Calculated properties

AcInRb₂Cl₆ (P2₁/c, no. 14) / r2SCAN+rVV10 / electrons per atom (filled shells, Ac 5f) 0.4 / band centre from the valence band top (filled shells, Ac 5f) -2.26 eV / electrons per atom (filled shells, Cl 3p) 5.5 / band centre from the valence band top (filled shells, Cl 3p) -2.41 eV